Computed values

triclinic Ge4SeS3 in P-1, In_Ge, ordered compound, not a random alloy, Wyckoff site 2i, 3 × S at d_avg = 2.44 Å by DD-RSH-CAM (remark: this method missed its lab check) => max. stable charge state q 1 e, lowest stable charge state q -1 e
HfZrO4 in P21, Pd_Hf, atomically ordered alloy by r2SCAN with HSE06 band edges (remark: a further charge may be stable) => max. stable charge state q 1 e, lowest stable charge state q -4 e
rhombohedral BaTiO3 in R3m, Pd_Ba by HSE06 => max. stable charge state q 2 e, lowest stable charge state q -2 e
fluorite CeO2, B_i by DD-RSH-CAM (remark: a lower state may be missing; a further charge may be stable; this method missed its lab check) => max. stable charge state q 3 e, lowest stable charge state q 0.00 e